DFT results

compound & symmetry & functional & result \\
\hline
YCu2Sn2 & P21/m & r2SCAN & ε_1 at 633 nm -0.62; ε_2 at 633 nm 22 \\
zirconium rhodium silicide Zr2RhSi & Amm2 & r2SCAN & optical reflectivity R at 450 nm 49 %; optical reflectivity R at 550 nm 56 %; optical reflectivity R at 633 nm 58 %; optical reflectivity R at 650 nm 59 % \\
Sr6TiRu2O12 & C2/m & r2SCAN & average net Bader charge per Sr atom 1.60 e; average net Bader charge per Ti atom 2.29 e; average net Bader charge per Ru atom 1.83 e; average net Bader charge per O atom -1.29 e \\
yttrium zirconium cobalt boride YZrCo6B4 & Pmmm & r2SCAN & density of electronic states at ε_F 0.22 per eV per atom \\
zinc manganese nitride ZnMn3N2 & P6_3/mmc & r2SCAN & abs(C_Q) for N 0.209 MHz; maximum nitrogen nuclear quadrupole resonance (NQR) frequency 0.165 MHz \\
AgCu2SiS4 & I-42m & r2SCAN & shear modulus 23.3 GPa; modulus of elasticity in tension 63.6 GPa; transverse contraction ratio 0.37; density 4.35 g/cm^3; modulus of hydrostatic compression 79.0 GPa; universal anisotropy index (5G_V/G_R + K_V/K_R − 6) 1.1 \\
Mg-Ag-Ga compound Mg5Ag5Ga2 & C2/m & r2SCAN & Ag 4d orbital occupancy per atom 9.9; barycentre of the filled part of the Ag 4d band referenced to the Fermi energy -5.47 eV; Ga 4s orbital occupancy per atom 1.5; barycentre of the filled part of the Ga 4s band referenced to the Fermi energy -6.18 eV; Ga 4p orbital occupancy per atom 2.8; barycentre of the filled part of the Ga 4p band referenced to the Fermi energy -3.32 eV \\
GdInI6 & C2 & r2SCAN+rVV10 & average net Bader charge per Gd atom 1.88 e; average net Bader charge per In atom 1.23 e; average net Bader charge per I atom -0.52 e \\
cesium rubidium selenide CsRbSe5 & Cm & r2SCAN+rVV10 & Pugh's ratio B/G 1.94; P-wave velocity V_P 2.71 km/s; v_t 1.50 km/s; average sound speed v_avg 1.67 km/s; Debye temperature θ_D 156 K; minimum lattice thermal conductivity 0.31 W m⁻¹ K⁻¹ \\
Au-In compound Au6In & P4/mmm & r2SCAN & partial DOS of Au 5d states at E_F per eV and Au atom 0.084; partial DOS of In 5s states at E_F per eV and In atom 0.18; partial DOS of In 5p states at E_F per eV and In atom 0.35 \\
Sc5Mg2RuRh2 & P4/mbm & r2SCAN & hyperbolic spectral bandwidth Δ(ħω) 0.00 eV; absorptive part ε_2 of the interband dielectric function averaged from 800 to 2500 nm 51 \\
Sr-Ag-Sn compound Sr3AgSn2 & Pnma & r2SCAN & density of electronic states at ε_F 0.76 per eV per atom \\